Simulation summary

1. reaction Rh(cod)(Cp)* → Rh(cyclo[CCHCHCHCH])(cod)* + H* on Rh(211) precovered with 7.3 CO per nm², 1.78 nm² cell, cod: 1,5-cyclooctadiene: harmonic transition-state theory on rev-vdW-DF2 (remark: this method missed its lab check on clean surfaces' barriers; may be too fast, as any rise to the separated fragments isn't counted) log10(reaction probability per collision from the gas) at 300 °C, site blocking by the layer ignored 0.0
2. reaction AlH3(N(CH3)3)* → AlH3* + N(CH3)3* on Al-terminated RuAl(100) precovered with 22.3 Ru per nm², periodic surface cell of 1.07 square nanometres: harmonic transition-state theory on optB88-vdW//rev-vdW-DF2 (remark: the same calculation in rev-vdW-DF2 missed its lab check on clean surfaces' barriers; the layer has a lower arrangement that the search missed; the program warned about an electronic state; the layer is metastable; may be too fast, as any rise to the separated fragments isn't counted) log10 of the fraction of gas-phase collisions with the surface that lead to reaction at 300 °C 0.0
3. SiFI3(ads) → SiI3(ads) + F(ads) on HfSi(210) (Si termination, b < c < a setting): harmonic transition-state theory on optB88-vdW//rev-vdW-DF2 (remark: the same calculation in rev-vdW-DF2 missed its lab check on barriers; it probably has a faster way to split) log10 of the fraction of gas-phase collisions with the surface that lead to reaction at 300 °C 0.0
4. reaction Sc(acac)3* → Sc(acac)2* + acac* on Al/Sc-terminated Al3Sc(111) precovered with 3.4 C2H5 per nm², 2.03 nm² cell, acac: acetylacetonate: harmonic transition-state theory on RPBE//rev-vdW-DF2 (remark: DFT didn't follow the whole path; may be too fast, as any rise to the separated fragments isn't counted) log10(reaction probability per collision from the gas) at 300 °C, site blocking by the layer ignored -44.2
5. reaction Ru(CH2CHCHCH2)(PhEt)* → Ru(CH2CHCHCH2)* + PhEt* on Ru(10-15) precovered with 11.8 H per nm², 1.69 nm² cell, PhEt: ethylbenzene: harmonic transition-state theory on optB88-vdW//rev-vdW-DF2 (remark: the same calculation in rev-vdW-DF2 missed its lab check on clean surfaces' barriers; may be too fast, as any rise to the separated fragments isn't counted) log10(reaction probability per collision from the gas) at 300 °C, site blocking by the layer ignored 0.0
6. the reaction N2H4* → NH2NH* + H* on Mo(321) precovered with 9.0 CO per nm², 1.11 nm² cell: harmonic transition-state theory on rev-vdW-DF2 (remark: this method missed its lab check on clean surfaces' barriers; the layer has a lower arrangement that the search missed; counts from the reactant's rearranged layer; the search may have missed a lower arrangement of the layer; any barrier to entering the layer is left out) log10(reaction probability per collision from the gas) at 300 °C, site blocking by the layer ignored 0.0
7. dissociation of adsorbed Al(CH3)2Cl into adsorbed Al(CH3)2 and Cl on the I-covered, Al-terminated Al3Ti(110) surface (6.4 I nm⁻²), periodic surface cell of 1.4 square nanometres: harmonic transition-state theory on optB88-vdW//rev-vdW-DF2 (remark: the same calculation in rev-vdW-DF2 missed its lab check on clean surfaces' barriers; the layer has a lower arrangement that the search missed; the saddle has no imaginary mode on a rigid slab; the surface itself rearranges; counts from the reactant's rearranged layer; the top may be too high, as its layer is in a higher form than the reactant's; may be too fast, as any rise to the separated fragments isn't counted) log10(reaction probability per collision from the gas) at 300 °C, site blocking by the layer ignored -7.5
8. reaction Ti(N(CH3)2)3(Cp)* → Ti(N(CH3)2)2(Cp)* + N(CH3)2* on Si-terminated C54-TiSi2(111) precovered with 17.6 Ti per nm², periodic surface cell of 1.82 square nanometres: harmonic transition-state theory on RPBE//rev-vdW-DF2 (remark: the surface itself rearranges; may be too fast, as any rise to the separated fragments isn't counted) log10 of the fraction of gas-phase collisions with the surface that lead to reaction at 300 °C -4.0
9. N2H4* decomposition to 2 NH2* on the (111) surface of iridium already carrying 1.9 cyclopentadienyl (Cp) groups per square nanometer, A = 1.61 nm²: harmonic transition-state theory on optB88-vdW//rev-vdW-DF2 (remark: the same calculation in rev-vdW-DF2 missed its lab check on clean surfaces' barriers; the layer has a lower arrangement that the search missed; any barrier to entering the layer is left out) log10(reaction probability per collision from the gas) at 300 °C, site blocking by the layer ignored 0.0
10. reaction Ti(N(CH3)2)2Cl2* → Ti(CH3NCH2)(N(CH3)2)Cl2* + H* on Al-terminated γ-TiAl(110) precovered with 3.7 N(CH3)2 per nm², periodic surface cell of 1.37 square nanometres: harmonic transition-state theory on RPBE//rev-vdW-DF2 (remark: may include the slab's own magnetism; the program warned about an electronic state; no saddle was found on the path; may be too fast, as any rise to the separated fragments isn't counted) log10(reaction probability per collision from the gas) at 300 °C, site blocking by the layer ignored -22.3
11. the reaction Al(C2H5)3* → Al(C2H5)2* + C2H5* on Al/Co-terminated CoAl(110) precovered with 4.4 Cl per nm², 0.91 nm² cell: harmonic transition-state theory on rev-vdW-DF2 (remark: this method missed its lab check on clean surfaces' barriers; the saddle has no imaginary mode on a rigid slab; the layer rearranges into a higher form than its reference, and a lower one may exist; may be too fast, as any rise to the separated fragments isn't counted) log10(reaction probability per collision from the gas) at 300 °C, site blocking by the layer ignored -0.9
12. reaction CoCp2* → Co(cyclo[CCHCHCHCH])(Cp)* + H* on Co/Si-terminated CoSi(100) precovered with 6.4 Cl per nm², periodic surface cell of 1.56 square nanometres: harmonic transition-state theory on r2SCAN+rVV10//rev-vdW-DF2 (remark: the same calculation in rev-vdW-DF2 missed its lab check on clean surfaces' barriers; any barrier to entering the layer is left out; the slab's lower magnetic state isn't used; may be too fast, as any rise to the separated fragments isn't counted) log10(reaction probability per collision from the gas) at 300 °C, site blocking by the layer ignored 0.0
13. decomposition of SiH3CH3* to SiH2CH3* + H* over Ni/Si-terminated NiSi(111) in the presence of preadsorbed atomic chlorine (6.9 atoms/nm²), periodic surface cell of 1.16 square nanometres: harmonic transition-state theory on rev-vdW-DF2 (remark: this method missed its lab check on clean surfaces' barriers; the saddle has no imaginary mode on a rigid slab; the surface itself rearranges; any barrier to entering the layer is left out) log10(reaction probability per collision from the gas) at 300 °C, site blocking by the layer ignored -3.8
14. Co(CO)3(NO)(a) → Co(CO)2(NO)(a) + CO(a) on Si-terminated CoSi2(111) with 2.7 adsorbed N(CH3)2 per nm², periodic surface cell of 1.12 square nanometres: harmonic transition-state theory on r2SCAN+rVV10//rev-vdW-DF2 (remark: the same calculation in rev-vdW-DF2 missed its lab check on clean surfaces' barriers; any barrier to entering the layer is left out; DFT didn't follow the whole path; may be too fast, as any rise to the separated fragments isn't counted) log10(reaction probability per collision from the gas) at 300 °C, site blocking by the layer ignored -3.5
15. elementary step SiH3Cl* → SiH3* + Cl* on the Si termination of tetragonal MoSi2(112) at 6.5 nm⁻² Br precoverage, periodic surface cell of 1.24 square nanometres: harmonic transition-state theory on r2SCAN+rVV10//rev-vdW-DF2 (remark: the same calculation in rev-vdW-DF2 missed its lab check on clean surfaces' barriers; the layer has a lower arrangement that the search missed; the barrier may be too high, as the path starts above the reactants' lowest state; the surface itself rearranges; the layer rearranges into a higher form than its reference, and a lower one may exist) log10(reaction probability per collision from the gas) at 300 °C, site blocking by the layer ignored -20.0
16. the reaction Si2Cl6* → 2 SiCl3* on Si-terminated PtSi(011) (axes b < a < c) precovered with 15.8 Si per nm², 1.58 nm² cell: harmonic transition-state theory on RPBE//rev-vdW-DF2 (remark: the search may have missed a lower arrangement of the layer; DFT didn't follow the whole path; may be too fast, as any rise to the separated fragments isn't counted) log10 of the fraction of gas-phase collisions with the surface that lead to reaction at 300 °C -20.8